Computed values

Task: estimate the transition-state theory with Eckart tunneling on PW6B95-D3(BJ)//ωB97X-D3(BJ) result for the gas-phase reaction SiCl(CH3)2(OCH3) + CH3OH → SiCl(CH3)(OCH3)2 + CH4 (remark: the same calculation in ωB97M-V missed its lab check on rates).
Answer: base-10 logarithm of the limiting high-pressure rate constant k_∞ in cm³ molecule⁻¹ s⁻¹ at 100 °C -36.9, base-10 logarithm of the limiting high-pressure rate constant k_∞ in cm³ molecule⁻¹ s⁻¹ at 200 °C -32.4, base-10 logarithm of the limiting high-pressure rate constant k_∞ in cm³ molecule⁻¹ s⁻¹ at 300 °C -29.5 and base-10 logarithm of the limiting high-pressure rate constant k_∞ in cm³ molecule⁻¹ s⁻¹ at 400 °C -27.3

Task: estimate the transition-state theory with Eckart tunneling on ωB97M-V//ωB97X-D3(BJ) result for the gas-phase protolysis Pt(CH3)2(cod) + HBr → Pt(CH3)(cod)Br + CH4 (cod: 1,5-cyclooctadiene) (remark: this method missed its lab check on rates).
Answer: base-10 logarithm of the limiting high-pressure rate constant k_∞ in cm³ molecule⁻¹ s⁻¹ at 100 °C -18.1, base-10 logarithm of the limiting high-pressure rate constant k_∞ in cm³ molecule⁻¹ s⁻¹ at 200 °C -17.3, base-10 logarithm of the limiting high-pressure rate constant k_∞ in cm³ molecule⁻¹ s⁻¹ at 300 °C -16.7 and base-10 logarithm of the limiting high-pressure rate constant k_∞ in cm³ molecule⁻¹ s⁻¹ at 400 °C -16.3

Q: What does transition-state theory with Eckart tunneling on PW6B95-D3(BJ)//ωB97X-D3(BJ) give for the gas-phase reaction Ta(CH3O)(CH3)2Cl2 + CH3OH → Ta(CH3O)2(CH3)Cl2 + CH4 (remark: the same calculation in ωB97M-V missed its lab check on rates)?
A: The base-10 logarithm of the limiting high-pressure rate constant k_∞ in cm³ molecule⁻¹ s⁻¹ at 100 °C is -18.2, the base-10 logarithm of the limiting high-pressure rate constant k_∞ in cm³ molecule⁻¹ s⁻¹ at 200 °C is -17.7, the base-10 logarithm of the limiting high-pressure rate constant k_∞ in cm³ molecule⁻¹ s⁻¹ at 300 °C is -17.2 and the base-10 logarithm of the limiting high-pressure rate constant k_∞ in cm³ molecule⁻¹ s⁻¹ at 400 °C is -16.9.

Task: estimate the transition-state theory with Eckart tunneling on PW6B95-D3(BJ)//ωB97X-D3(BJ) result for the gas-phase reaction MoCl5 + Si(OH)(NH2)3 → Mo(OSi(NH2)3)Cl4 + HCl (second reactant: a molecular model of a silanol on nitride; surface modeled: silicon nitride) (remark: not checked against measurements; another of the model's groups binds in the highest saddle, which may lie too low; overstated, as the saddle lies below the reactants).
Answer: base-10 logarithm of the limiting high-pressure rate constant k_∞ in cm³ molecule⁻¹ s⁻¹ at 100 °C -12.7, base-10 logarithm of the limiting high-pressure rate constant k_∞ in cm³ molecule⁻¹ s⁻¹ at 200 °C -13.6 and base-10 logarithm of the limiting high-pressure rate constant k_∞ in cm³ molecule⁻¹ s⁻¹ at 300 °C -14.2

Task: estimate the transition-state theory with Eckart tunneling on PW6B95-D3(BJ)//ωB97X-D3(BJ) result for the gas-phase protolysis Rh(EtCp)(chd) + N2H4 → Rh(NH2NH)(chd) + EtCpH (EtCpH: 1-ethylcyclopentadiene, chd: 1,3-cyclohexadiene) (remark: the same calculation in ωB97M-V missed its lab check on rates).
Answer: base-10 logarithm of the limiting high-pressure rate constant k_∞ in cm³ molecule⁻¹ s⁻¹ at 100 °C -37.6, base-10 logarithm of the limiting high-pressure rate constant k_∞ in cm³ molecule⁻¹ s⁻¹ at 200 °C -32.7, base-10 logarithm of the limiting high-pressure rate constant k_∞ in cm³ molecule⁻¹ s⁻¹ at 300 °C -29.5 and base-10 logarithm of the limiting high-pressure rate constant k_∞ in cm³ molecule⁻¹ s⁻¹ at 400 °C -27.2

Task: estimate the transition-state theory with Eckart tunneling on PW6B95-D3(BJ)//ωB97X-D3(BJ) result for the vapor-phase silylation Cu(acac)2 + SiH2Cl2 → Cu(SiHCl2)(acac) + Hacac (Hacac: acetylacetone (enol), acac: acetylacetonate) (remark: not checked against measurements).
Answer: base-10 logarithm of the limiting high-pressure rate constant k_∞ in cm³ molecule⁻¹ s⁻¹ at 100 °C -33.0, base-10 logarithm of the limiting high-pressure rate constant k_∞ in cm³ molecule⁻¹ s⁻¹ at 200 °C -29.2, base-10 logarithm of the limiting high-pressure rate constant k_∞ in cm³ molecule⁻¹ s⁻¹ at 300 °C -26.7 and base-10 logarithm of the limiting high-pressure rate constant k_∞ in cm³ molecule⁻¹ s⁻¹ at 400 °C -24.9

Task: estimate the transition-state theory with Eckart tunneling on CCSD(T)//ωB97X-D3(BJ) result for the gas-phase reaction SiH(CH3)3 + HBr → SiHBr(CH3)2 + CH4 (remark: the same calculation in ωB97M-V missed its lab check on rates; its basis overbinds saddles with such heavy atoms, so the barrier is probably too low).
Answer: base-10 logarithm of the limiting high-pressure rate constant k_∞ in cm³ molecule⁻¹ s⁻¹ at 100 °C -34.0, base-10 logarithm of the limiting high-pressure rate constant k_∞ in cm³ molecule⁻¹ s⁻¹ at 200 °C -29.6, base-10 logarithm of the limiting high-pressure rate constant k_∞ in cm³ molecule⁻¹ s⁻¹ at 300 °C -26.7 and base-10 logarithm of the limiting high-pressure rate constant k_∞ in cm³ molecule⁻¹ s⁻¹ at 400 °C -24.6

Task: estimate the transition-state theory with Eckart tunneling on PW6B95-D3(BJ)//ωB97X-D3(BJ) result for the gas-phase reaction SiH(CH3)2(OH) + H2O → SiH(CH3)(OH)2 + CH4 (remark: the same calculation in ωB97M-V missed its lab check on rates).
Answer: base-10 logarithm of the limiting high-pressure rate constant k_∞ in cm³ molecule⁻¹ s⁻¹ at 100 °C -37.1, base-10 logarithm of the limiting high-pressure rate constant k_∞ in cm³ molecule⁻¹ s⁻¹ at 200 °C -32.4, base-10 logarithm of the limiting high-pressure rate constant k_∞ in cm³ molecule⁻¹ s⁻¹ at 300 °C -29.3 and base-10 logarithm of the limiting high-pressure rate constant k_∞ in cm³ molecule⁻¹ s⁻¹ at 400 °C -27.1